an extra B atom in amorphous W2C, relaxed from the largest voids, mean over sites; PBEsol on r²SCAN geometries (remark: the same calculation in r2SCAN missed its lab check; a learned potential made the glass; the glass settled further at some sites; other atoms move most in some hops; some hops end in hardly any well; single hops understate the barrier to diffusion); barrier of the easiest single hop: 0.97 eV; solution energy at the easiest hop's saddle (against bulk B): 0.57 eV